First-principles data

* Hf2FeRu (space group P4/mmm): r2SCAN antiferromagnetic-to-paramagnetic transition temperature 335 K, mean-field estimate of the ordering temperature 416 K, Weiss constant θ 47 K, energy span of the magnon dispersion 277 meV, fastest spin-wave speed 69 km/s, minimum spin-wave velocity 49 km/s
* cubic Ra₂CoMoO₆ (space group Fm-3m, #225): r2SCAN+U antiferromagnetic-to-paramagnetic transition temperature 20 K, mean-field estimate of the ordering temperature 27 K, Weiss constant θ -30 K, energy span of the magnon dispersion 5.0 meV